Calculated properties

N2O6Sr (100) in Pa-3, #205, top layer 2 O, then N, O, Sr, O, N and O; r2SCAN; computed band gap at the surface 3.71 eV
Ba4CuRh in P2/m, #10; r2SCAN+rVV10; single-layer thickness (outermost atoms, center to center) 3.30 Å; lattice strain on going from bulk to free-standing monolayer 0.0 %; layer-to-layer distance in the crystal 7.24 Å; minimum interlayer atom–atom distance 4.59 Å
Au2BaCaIn2 (0001) in P-3m1, #164, top layer half a layer of Ba, then AuIn; r2SCAN; mean of the two principal surface stresses (tension positive) 0.0 N/m
inverse perovskite Ba3OSi (010), top layer half a layer of Ba, then BaSi; r2SCAN+rVV10; work function Φ 2.25 eV
Bi3InS6 in Cmc21, (010) surface, ending in 2 S over S and 3 Bi, from the bulk band edges; r2SCAN+rVV10; ionization potential 6.38 eV
TiO2(B) in C2/m, S on O's site, site 4i at 0.13 0 0.5; DD-RSH-CAM (remark: further charges may be stable); (2+/4+) thermodynamic transition level above the valence band edge 2.96 eV; (2+/4+) thermodynamic transition level below the conduction band edge 2.52 eV; (0/2+) thermodynamic transition level above the valence band edge 3.29 eV; (0/2+) thermodynamic transition level below the conduction band edge 2.19 eV
BaO5Ti2 (001) in Pnma, #62, top layer O, then Ba; r2SCAN; Δz of surface O (positive away from the slab center) -0.24 Å
Ba3O6Y2 in I4/mmm, #139, hydrogen at an interstitial site (H(i)); r2SCAN with HSE06 band edges; (1-/1+) thermodynamic transition level above the valence band edge 2.37 eV; (1-/1+) thermodynamic transition level below the conduction band edge 1.62 eV
CCaGeRu2 (100) in Cmcm, #63, top layer CCaGeRu2, then CCaGeRu2; r2SCAN; Δz of surface Ca (positive away from the slab center) -0.22 Å; Δz of surface Ru (positive away from the slab center) -0.07 Å; Δz of surface Ge (positive away from the slab center) 0.03 Å; Δz of surface C (positive away from the slab center) -0.04 Å
MgN5Ti4 (011) in Immm, #71, top layer half a layer of Mg, then N; r2SCAN; Δz of surface Mg (positive away from the slab center) 0.12 Å
Al4BaSe7 in Pc, #7; r2SCAN+rVV10; distance to the convex hull 14 meV/atom; cohesive energy (E_coh) 4.30 eV/atom; calculated density 4.22 g/cm³
rock-salt SnAs in Fm-3m, (100) surface, ending in SnAs over SnAs; r2SCAN; Δz of surface As (positive away from the slab center) -0.01 Å; Δz of surface Sn (positive away from the slab center) -0.13 Å
Ba3Si2Zn4 (001) in C2/m, #12, top layer Zn, then Ba; r2SCAN; work function Φ 2.50 eV
BaPdS2 in Cmcm, #63; r2SCAN+rVV10; formation energy -1.44 eV/atom
polar orthorhombic HfO2 in Pca21, #29, defect pair of substitutional lanthanum on the hafnium site and substitutional tantalum on the hafnium site (LaHf–TaHf); PBE0; E_bind (> 0 is attractive) for La(Hf)⁰ + Ta(Hf)¹⁺ → (La(Hf)–Ta(Hf))¹⁺ 0.16 eV; E_bind (> 0 is attractive) for La(Hf)¹⁻ + Ta(Hf)¹⁺ → (La(Hf)–Ta(Hf))⁰ 0.32 eV; E_bind (> 0 is attractive) for La(Hf)¹⁻ + Ta(Hf)⁰ → (La(Hf)–Ta(Hf))¹⁻ 0.18 eV; E_bind (> 0 is attractive) for La(Hf)¹⁻ + Ta(Hf)²⁻ → (La(Hf)–Ta(Hf))³⁻ 0.23 eV
GaN, defect pair of substitutional carbon on the gallium site and substitutional carbon on the nitrogen site (CGa–CN); r2SCAN (remark: the host may rearrange around C_Ga–C_N(+4); C_Ga–C_N(+4) may not be converged; the host may rearrange around C_Ga–C_N(+3)); (3+/4+) thermodynamic transition level above the valence band edge 0.02 eV
Mg3CdTe4 in P-43m, N on Te's site, in the growth that favours it most; r2SCAN+rVV10 with HSE06 band edges (remark: further charges may be stable); energy of defect formation with the Fermi level at the gap centre 1.79 eV
β-GaS in P63/mmc, Br on S's site, in the growth that favours it most; r2SCAN+rVV10 with HSE06 band edges; defect formation energy at the valence band maximum (q = +1) -0.15 eV; defect formation energy at the valence band maximum (q = 0) 1.50 eV; defect formation energy at the valence band maximum (q = -1) 3.36 eV
wurtz-stannite Ag2CdS4Si, silicon vacancy (VSi), under the most favorable growth conditions for the defect; r2SCAN with HSE06 band edges (remark: further charges may be stable); energy of defect formation with the Fermi level at the gap centre 2.15 eV
antiperovskite Co3CuN (111), top layer half a layer of N, then Co3Cu; r2SCAN; local magnetic moment of the topmost Co atoms 1.68 Bohr magnetons
O3Sn2Sr in Pcca, #54, neutral oxygen vacancy (VO), 8f site at (0.07, 0.16, 0.95), O-rich conditions; r2SCAN+rVV10; E_form 4.81 eV
A-La2O3, defect pair of substitutional silicon on the lanthanum site and substitutional strontium on the lanthanum site (SiLa–SrLa); PBE0; (0/1+) thermodynamic transition level above the valence band edge 1.14 eV; (2-/0) thermodynamic transition level above the valence band edge 5.19 eV
PbSeS (51.1% S) in Fm-3m, #225, random alloy; r2SCAN+rVV10; mixing enthalpy 5.7 meV/atom; ΔH_mix/[x(1 − x)] 0.046 eV per shared site; calculated density 7.90 g/cm³; (V − V_Vegard)/V_Vegard 0.1 %
YTi0.875V0.125O3 in Pnma, random alloy; r2SCAN+U; average Ti–O nearest-neighbor distance 2.04 Å; average V–O nearest-neighbor distance 2.07 Å
tetragonal CsPb2Cl5 in I4/mcm, (001) surface, ending in half a plane of Cs over 2 Cl, from the bulk band edges; r2SCAN+rVV10; CBM depth below vacuum 1.32 eV
rutile GeO2, oxygen vacancy (VO), under the most favorable growth conditions for the defect; r2SCAN with HSE06 band edges (remark: further charges may be stable); defect formation energy at the valence band maximum (q = +2) -2.55 eV; defect formation energy at the valence band maximum (q = +1) -0.07 eV; defect formation energy at the valence band maximum (q = 0) 2.37 eV
Na2ZnV2O7 in P-421m, (101) surface, ending in O (out of 3 O) over Na, 2 O (out of 3 O) and V; r2SCAN; computed band gap at the surface 3.17 eV
litidionite (CuKNaO10Si4), (001) face, top layer 2 O, then NaCu, from the bulk band edges; HSE06; CBM depth below vacuum 3.31 eV
Ta3W (101) in Immm, #71, top layer Ta, then Ta and Ta and, on the other side, top layer W, then Ta; r2SCAN; average surface formation energy 3.19 J/m^2; isotropic part of the mean tensile surface stress 2.8 N/m
AuBi2Pd (0001) in P-3m1, #164, top layer half a layer of Au, then Bi; r2SCAN; Δz of surface Au (positive away from the slab center) -0.22 Å
Ba5FMn3O12 (0001) in P63/m, #176, top layer half a layer of Ba, then 3 O, from the bulk band edges; r2SCAN+U; CBM depth below vacuum 2.14 eV
sapphire (Al2O3), substitutional sulfur on the oxygen site (SO); r2SCAN with HSE06 band edges (remark: further charges may be stable); ZPL position for electron capture by a center of charge +1 6.09 eV; relaxation energy E_rel (electron capture, initial charge +1) 1.13 eV; mean phonon energy ħω for electron capture at q = +1 81 meV; lower bound on the electron–phonon coupling strength (Huang–Rhys S) for electron capture at defect charge +1 14.1; classical electron capture barrier for charge state +1 5.42 eV; luminescence peak if a centre of charge +1 captures an electron radiatively 4.96 eV